Simulation summary

| crystal | case | functional | remark | ε(+3/+2) − E_VBM, In0.5Ga0.5As [eV] | energy from the +3/+2 defect transition level up to the In0.5Ga0.5As CBM [eV] | (+3/+2) charge transition level above the a-Al2O3 VBM [eV] | EC − Et (+3/+2, a-Al2O3) [eV] | ε(+3/+1) − E_VBM, In0.5Ga0.5As [eV] | energy from the +3/+1 defect transition level up to the In0.5Ga0.5As CBM [eV] |
|---|---|---|---|---|---|---|---|---|---|
| an As vacancy near the interface of Al2O3 on cation-terminated In0.5Ga0.5As(001) | 7.9 Å into the In0.5Ga0.5As from interface 2, the lower cation-terminated (001) face of In0.5Ga0.5As against Al2O3, at a site bonded to 2 Ga + 2 In | HSE06 hybrid DFT | one site in one model; one charge is only metastable; this method missed its lab check | -0.02 | 0.54 | 1.86 | 3.58 | -0.31 | 0.83 |